First-principles data

r²SCAN+rVV10 on rev-vdW-DF2 geometries gives an ordered monolayer of the sulfonic acid C12H26O3S (R-SO3H → RSO3* + ½ H2, R = dodecyl) on clean Ni(111) (1-molecule cell, 4.81 molecules/nm²) (remark: not checked against measurements; uncertain by about 0.2 μB) a spin moment change Δm<sub>s</sub> of the FM slab on coating of 0.1 μB per molecule.